Simulation summary

Sc2HfAg (space group P4/mmm) was studied in MACE-MPA-0 (machine-learned potential) (remark: without LO-TO splitting), where its highest zone-center phonon frequency equals 176 cm⁻¹.
Within PBEsol, tetragonal Nb$_2$VAu (space group P4/mmm) is found to have a volume of 16.3 Å³ per atom.
Within SOGGA, tetragonal Rb$_2$SCl$_4$IBr (space group I4mm) is found to have a mean electron effective mass of 0.41 electron masses.
Within HSE06, rhombohedral PbSiC$_3$ (space group R$\bar{3}$m) (remark: doubtful: it includes the strain energy of another functional's geometry) is found to have a formation energy of 1.11 eV per atom.
Within r2SCAN, triclinic MgGa$_2$O$_3$Se (space group P1) (remark: doubtful) is found to have a hole mass (harmonic mean over directions) of 1.937 m_e.
rhombohedral MgLa$_2$VO$_6$ (space group R$\bar{3}$) was studied in HSE06, where its lattice constant a equals 5.559 Å, its lattice constant c equals 13.24 Å, its density equals 6.312 g/cm³ and its mean distance to the nearest neighbour equals 2.029 Å.
tetragonal Cu$_2$HgSnS$_4$ (space group I$\bar{4}$2m) was studied in r2SCAN (remark: without LO-TO splitting), where its highest zone-center phonon frequency equals 343 cm⁻¹.
tetragonal ScTiAg$_8$ (space group P4/m) was studied in WC, where its density of states within about 0.2 eV of the Fermi level equals 0.307 states/eV per atom.